Simulation summary

Crystal; Case; Functional; Remark; Result
clean TiN(100) surface; "reaction Ru(EtCp)(dmpd) → Ru(dmpd)* + EtCp* (Ru(EtCp)(dmpd) = (2,4-dimethylpentadienyl)(ethylcyclopentadienyl)ruthenium) at a full inhibitor layer of butylphosphonic acid (bound by BuPO3H2 → PC4H10O3* + ½ H2; 5.6 per nm²), less one molecule per cell,, at a gas pressure of 10 Pa, in a 1.78 nm² simulation cell"; transition-state theory on rev-vdW-DF2//r2SCAN+rVV10; "not checked against measurements; a surface atom is drawn up, over an unknown barrier; from a constrained structure, not a true saddle; its electronic state is in doubt; the top may be a constrained point on the way into the layer; with estimated vibrations"; log10 of the surface reaction rate constant relative to the adsorbed state, k in s⁻¹, T = 250 °C -68.9
amorphous HfO₂ film surface with an areal OH density of 6.7/nm²; "reaction O-H* + HfCp(NMe2)3 → O-Hf(C5H5)(NMe2)2* + HNMe2 (HfCp(NMe2)3 = (cyclopentadienyl)tris(dimethylamido)hafnium) at a full inhibitor layer of pyrrole (bound by pyrrole + OH* → C4H4N* + H2O; 3.3 per nm²), at a gas pressure of 10 Pa, in a 1.19 nm² simulation cell"; transition-state theory on ωB97M-V//r2SCAN+rVV10; "not checked against measurements; one patch of a glass that a learned potential made; with estimated vibrations"; log10 of the surface reaction rate constant relative to the adsorbed state, k in s⁻¹, T = 250 °C -10.1
amorphous Al₂O₃ film surface with an areal OH density of 7.2/nm²; "reaction O-[C2H5]* + MoCl5 → O-MoCl4* + [C2H5]Cl at a full inhibitor layer of iodoethane (bound by EtI + H* → C2H5* + HI; 4.5 per nm²), less one molecule per cell,, at a gas pressure of 10 Pa, in a 1.11 nm² simulation cell"; transition-state theory on optB88-vdW//r2SCAN+rVV10; "not checked against measurements; one patch of a glass that a learned potential made; the slab has a lower form; with estimated vibrations"; log10 of the surface reaction rate constant relative to the adsorbed state, k in s⁻¹, T = 400 °C 3.8
amorphous TiO2 with 4.1 OH per nm²; "reaction O-H* + Ru(tmm)(CO)3 → O-Ru(CO)3(tmm·H)* (Ru(tmm)(CO)3 = tricarbonyl(trimethylenemethane)ruthenium) at a full inhibitor layer of butylphosphonic acid (bound by BuPO3H2 + OH* → PC4H10O3* + H2O; 3.4 per nm²), 1.46 nm² cell, gas at 10 Pa"; transition-state theory on ωB97M-V//r2SCAN+rVV10; "not checked against measurements; from a constrained structure, not a true saddle; one patch of a glass that a learned potential made; with estimated vibrations"; log10 of the surface reaction rate constant relative to the adsorbed state, k in s⁻¹, T = 250 °C -46.8
SiOCH model surface of methylated a-SiO₂ (2.8 Si-CH₃/nm², 1.4 OH/nm²); "reaction Ru(dmbd)(CO)3 → Ru(dmbd)(CO)2* + CO (Ru(dmbd)(CO)3 = tricarbonyl(2,3-dimethylbutadiene)ruthenium) at a full inhibitor layer of bis(dimethylamino)dimethylsilane (bound by SiMe2(NMe2)2 + H* → SiC4H12N* + C2H7N; 0.7 per nm²), at a gas pressure of 10 Pa, in a 1.45 nm² simulation cell"; transition-state theory on ωB97M-V//r2SCAN+rVV10; "not checked against measurements; from a constrained structure, not a true saddle; one patch of a glass that a learned potential made; the constraint may raise the top; the slab may have a lower form; the true top may be higher; with estimated vibrations"; log10 of the surface reaction rate constant relative to the adsorbed state, k in s⁻¹, T = 250 °C -12.9
clean ruthenium (0001) surface; "reaction [C4H7O]* + Ru(tmm)(CO)3 → [C4H7O]Ru(tmm)(CO)2* + CO (Ru(tmm)(CO)3 = tricarbonyl(trimethylenemethane)ruthenium) at a full inhibitor layer of butanal (bound by butanal → C4H7O* + ½ H2; 3.8 per nm²), at a gas pressure of 10 Pa, in a 1.57 nm² simulation cell"; transition-state theory on rev-vdW-DF2//r2SCAN+rVV10; "not checked against measurements; from a constrained structure, not a true saddle; with estimated vibrations"; log10 of the surface reaction rate constant relative to the adsorbed state, k in s⁻¹, T = 250 °C -11.2
hydroxylated (-111) surface of monoclinic ZrO₂, with 4.5 bridging OH groups per nm²; reaction Si(nPr)(OMe)3 → Si(nPr)(OMe)2* + OMe* (Si(nPr)(OMe)3 = trimethoxy(propyl)silane), at a gas pressure of 10 Pa, in a 1.33 nm² simulation cell; transition-state theory on optB88-vdW//r2SCAN+rVV10; "r2SCAN+rVV10 missed its lab check on sticking probabilities; includes a rearrangement of the surface; with estimated vibrations"; log10 of the surface reaction rate constant relative to the adsorbed state, k in s⁻¹, T = 250 °C 6.8
amorphous Ta₂O₅ film surface with an areal OH density of 4.7/nm²; reaction Ru(PhEt)(Et-chd) → RuC8H12* + C8H10* (Ru(PhEt)(Et-chd) = (1-ethyl-1,4-cyclohexadiene)(ethylbenzene)ruthenium), at a gas pressure of 10 Pa, in a 1.27 nm² simulation cell; transition-state theory on optB88-vdW//r2SCAN+rVV10; "r2SCAN+rVV10 missed its lab check on sticking probabilities; a lower path may exist; crowded by its periodic images; one patch of a glass that a learned potential made; the saddle may be that of another motion; the slab has a lower form; with estimated vibrations"; log10 of the surface reaction rate constant relative to the adsorbed state, k in s⁻¹, T = 250 °C -4.8
NH₂/NH-terminated amorphous Si₃N₄ (4.3 NH₂/nm², 4.3 NH/nm²); "reaction Mo(CO)6 → Mo(CO)5* + CO at a full inhibitor layer of acetic acid (bound by AcOH + NH2* → C2H3O2* + NH3; 4.3 per nm²), at a gas pressure of 10 Pa, in a 1.16 nm² simulation cell"; transition-state theory on HSE06-D3(BJ)//r2SCAN+rVV10; "not checked against measurements; its edge-sharing tetrahedra may be unusually reactive; one patch of a glass that a learned potential made; the slab has a lower form; with estimated vibrations"; log10 of the surface reaction rate constant relative to the adsorbed state, k in s⁻¹, T = 250 °C -6.6
bare W(110); "reaction [C2H5O]* + Ru(EtCp)2 → EtCp* + [C2H5O]Ru(EtCp) (Ru(EtCp)2 = bis(ethylcyclopentadienyl)ruthenium) at a full inhibitor layer of ethanol (bound by EtOH → C2H5O* + ½ H2; 6.7 per nm²), 1.48 nm² cell, gas at 10 Pa"; transition-state theory on optB88-vdW//r2SCAN+rVV10; "not checked against measurements; an inhibitor lifts off the surface, over an unknown barrier; from a constrained structure, not a true saddle; with estimated vibrations"; log10 of the surface reaction rate constant relative to the adsorbed state, k in s⁻¹, T = 250 °C -36.1
clean molybdenum (110) surface; "reaction MoCl5 → MoCl4* + Cl* at a full inhibitor layer of 1-octanethiol (bound by OctSH → C8H17S* + ½ H2; 5.9 per nm²), less one molecule per cell,, at a gas pressure of 10 Pa, in a 1.54 nm² simulation cell"; transition-state theory on optB88-vdW//r2SCAN+rVV10; "not checked against measurements; each molecule is taken to wait as the bound ion; from a constrained structure, not a true saddle; the adsorbed precursor is ionized, so this holds only at about one per cell; the inhibitors move aside, over an unknown barrier; the reference layer relaxed to a lower form; the top may be a constrained point on the way into the layer; with estimated vibrations"; log10 of the surface reaction rate constant relative to the adsorbed state, k in s⁻¹, T = 400 °C 4.2
bare TiSi₂(001) in the C54 phase; "reaction MoO2Cl2 → MoOCl2* + O* at a full inhibitor layer of aniline (bound by aniline → C6H6N* + H*; 4.5 per nm²), at a gas pressure of 10 Pa, in a 1.57 nm² simulation cell"; transition-state theory on optB88-vdW//r2SCAN+rVV10; "not checked against measurements; from a constrained structure, not a true saddle; the slab has a lower form; the top may be a constrained point on the way into the layer; with estimated vibrations"; log10 of the surface reaction rate constant relative to the adsorbed state, k in s⁻¹, T = 400 °C 1.9